Computed values

[optB86b-vdW] NOCl (P21/c): net magnetic moment = 0.00 μB/atom
[Boltzmann transport at a constant relaxation time (r2SCAN's bands fitted to HSE06's, with spin-orbit coupling)] Zn4Se3S (I-42m), temperature: 600, bands: hse06, doping: 19: Seebeck coefficient with 10¹⁹ electrons per cm³ at 600 K from the bands alone = -162 μV/K, conductivity mass with 10¹⁹ electrons per cm³ at 600 K = 0.18 mₑ, complexity factor with 10¹⁹ electrons per cm³ at 600 K = 0.9, peak power factor with electrons at 600 K for 10 fs = 4.3 μW/(cm K²), peak power factor with electrons at 600 K for 10 fs along the best axis = 4.3 μW/(cm K²), ratio of the best axis's peak power factor with electrons at 600 K to the worst axis's at that doping = 1.0
[r2SCAN, from the optical spectrum] Sc6MgNi2 (Immm): plasma energy of the free electrons = 1.50 eV
[HSEsol] ordered Mg0.8Cd0.2Te (I-4, tetragonal): volume = 33.2 Å³/atom
[DFT (PBEsol)] Ca5CuPb3(10-11) surface (P63/mcm, hexagonal): surface energy = 0.69 J/m2
[r2SCAN+rVV10] Ca2LaIr(041) surface (Cmcm, orthorhombic): surface energy = 0.66 J/m2
[DFT (r2SCAN)] TiTa3B4 (Cm, monoclinic): bulk modulus = 280 GPa
[r2SCAN+rVV10] Y5BiP4 (I4/m, tetragonal): volume = 24.4 Å³/atom